When one impact of a neutral 50 eV Ar atom on uncovered Mo(110) substrate (incident along the normal, aimed at a point 0.1 Å from the middle of the widest gap between the top atoms, on a line that passes 1.56 Å from Mo at the top and 1.72 Å from Mo at the top, slab at 0 K, depths below the host's highest atom, negative above it) is calculated with r²SCAN molecular dynamics (remark: one trajectory, not a mean), the potential energy change at 27.9 fs is 21.17 eV, the potential energy change at 34.1 fs is 21.23 eV, the potential energy change at 38.5 fs is 28.40 eV, the potential energy change at 66.8 fs is 25.67 eV, the potential energy change at 123.9 fs is 34.52 eV and the potential energy change at 158.3 fs is 32.99 eV. We ran r²SCAN molecular dynamics on one impact of a neutral 15 eV Ar atom on p(2×2)-reconstructed Si(100) (initially bare, buckled dimers) after an uptake of 10.2 Cl atoms nm⁻² (incident along the normal, aimed at a point 0.1 Å from the highest atom, which is Cl, on a line that passes 0.10 Å from Cl 1.0 Å above the top and 1.68 Å from Si at the top, slab at 0 K, depths below the host's highest atom, negative above it) (remark: one trajectory, not a mean) and found that its potential energy change at 1.3 fs is -0.01 eV, its potential energy change at 8.9 fs is 0.10 eV, its potential energy change at 16.7 fs is 1.22 eV, its potential energy change at 25.3 fs is 6.39 eV, its potential energy change at 27.5 fs is 7.40 eV and its potential energy change at 66.9 fs is 6.91 eV. When the recoil ejection of Cl from the surface of Cl-modified a-HfO$_{2}$ (O → 2 Cl, 0.8 per nm²), initially bare (kick along the outward normal to the Cl atom, which has 2 Cl-Hf bonds to the surface and lies 0.44 Å below the highest atom, 1.19 nm² cell at 0 K, one trajectory after a recoil of 7.342 eV) is calculated with r²SCAN molecular dynamics (remark: the fragment may still share charge with the slab where its flight was stopped; a learned potential made the glass), the potential energy change at 74.79 fs is 4.77 eV and the potential energy change at 89.89 fs is 5.02 eV. When the recoil ejection of O from the surface of O-modified Al(100) (3.1 O nm⁻² added to the bare surface) (kick along the outward normal to the O atom, which has 3 O-Al bonds to the surface and is outermost, 1.27 nm² cell at 0 K, one trajectory after a recoil of 10.07 eV) is calculated with r²SCAN molecular dynamics, the potential energy change at 4.98 fs is 1.15 eV, the potential energy change at 10.54 fs is 3.60 eV, the potential energy change at 16.14 fs is 5.45 eV, the potential energy change at 24.48 fs is 6.56 eV, the potential energy change at 34.44 fs is 7.19 eV and the potential energy change at 44.01 fs is 7.63 eV. We ran r²SCAN molecular dynamics on one impact of a neutral 25 eV Kr atom on bare W(110) (incident along the normal, aimed at a point 0.1 Å from the highest W atom, on a line that passes 0.10 Å from W at the top and 1.48 Å from W 2.1 Å below the top, slab at 0 K, depths below the host's highest atom, negative above it) (remark: one trajectory, not a mean) and found that its potential energy change at 1.3 fs is -0.04 eV, its potential energy change at 9.8 fs is -0.05 eV, its potential energy change at 18.4 fs is 0.04 eV, its potential energy change at 27 fs is 0.85 eV, its potential energy change at 36.2 fs is 9.51 eV and its potential energy change at 42.6 fs is 18.61 eV.